First-principles data

| crystal | symmetry | case | theory | remark | result |
|---|---|---|---|---|---|
| trigonal YMnBi2 | P-3m1 | - | DFT-r2SCAN | - | B_0 54 GPa |
| orthorhombic Nd2SmPa3O12 | Fddd | - | DFT-r2SCAN | 4f levels left out | calculated E_gap 3.15 eV |
| monoclinic CuMg3AlTe5 | P2_1 | substitutional nickel on the copper site (Ni_{Cu}) | the study of a defect (r²SCAN+rVV10, along one configuration coordinate) | - | acceptor-related photoluminescence bandwidth (room temperature) 0.24 eV; total Huang-Rhys (HR) factor of the defect centre 6.4 |
| monoclinic NbCu2Au15In2 | C2/m | (32-1) slab | DFT-r2SCAN | - | molecular H2 adsorption energy (DFT, r2SCAN) -0.56 eV |
| K2W3S4 | Pm-3m | (111) surface | DFT-r2SCAN | - | γ_surf 0.32 J/m2 |
| orthorhombic Cu2SiS3 | Imm2 | - | DFT-r2SCAN | - | mean atomic volume 17.4 A^3/atom |
| orthorhombic Hf3CO4 | Pnma | - | DFT-r2SCAN | - | shear modulus of elasticity 113 GPa; elastic modulus 290 GPa |
| NdInO3 perovskite | - | - | DFT-HSE06 | - | formation energy -2.55 eV/atom |
| hexagonal Ca27PdC27Se8 | P-6m2 | (11-21) slab | DFT-r2SCAN | may be polar | γ_surf 0.88 J/m2 |
| cubic Mg4TeSe3 | P-43m | (211) slab | r²SCAN+rVV10 | - | γ_surf 0.77 J/m2 |
| tetragonal Sc2Mg2Pt3 | I4/mmm | - | DFT-r2SCAN | - | shear modulus of elasticity 47 GPa; elastic modulus 124 GPa |
| hexagonal Sr2Th3Sn3C | P6_3/mcm | - | DFT-r2SCAN | - | formation energy -0.66 eV/atom |
| triclinic Cs2Sb2TeSe3 | P-1 | - | r²SCAN+rVV10 | - | crystallographic density D_x 4.90 g/cm3; energy above the lowest-energy combination of other phases 9 meV atom⁻¹; atomization energy per atom 3.01 eV/atom |
| trigonal InPa2O6 | P-3m1 | - | r²SCAN+rVV10 | - | formation energy -3.28 eV/atom |
| tetragonal SnGe9 | I-4 | - | r²SCAN+rVV10 | - | net magnetization 0.00 μB per atom |
| monoclinic RbLiNd2Mo4O16 | C2/c | - | DFT-r2SCAN | 4f moments left out | net magnetization 0.00 μB per atom |
| tetragonal CuAlSn2As4 | I-4 | - | DFT-r2SCAN | - | crystallographic density D_x 5.25 g/cm3; energy above the lowest-energy combination of other phases 3 meV atom⁻¹; atomization energy per atom 3.40 eV/atom |
| La2GaAlO6 | R-3 | - | DFT-r2SCAN | - | crystallographic density D_x 6.89 g/cm3; energy above the lowest-energy combination of other phases 4 meV atom⁻¹; atomization energy per atom 6.42 eV/atom |
| monoclinic TaNi2SbTe2 | P2_1/m | - | r²SCAN+rVV10 | - | formation energy -0.26 eV/atom |
| orthorhombic ZrGe2 | Fddd | - | DFT-r2SCAN | - | net magnetization 0.00 μB per atom |
| Nb3Co2Au3 | P2/m | - | DFT-r2SCAN | - | net magnetization 0.00 μB per atom |
| RbMoO3 | Pm-3m | compare: mixture | DFT-PBEsol | - | GGA-PBEsol atomic volume 12.31 A^3/atom; E_form at the PBEsol level -2.042 eV/atom |
| cubic CdRh2S4 | Fd-3m | - | r²SCAN+rVV10 | - | mean atomic volume 18.8 A^3/atom |
| triclinic Sr3MoO6 | P1 | - | DFT-r2SCAN | - | formation energy -2.87 eV/atom |